Calculated properties

Within HISS, a pair made of S on a lattice site and Ga on a lattice site in germanium (net spin 1 μB at charge 0 and 0 μB at charge -1) (remark: it has rearranged away from the named sites; such values missed their lab check) is found to have an optical ionization energy (vertical) for electron detrapping from charge -1 of 0.81 eV and a vertical transition energy for radiative hole capture, initial charge state -1 of 0.26 eV.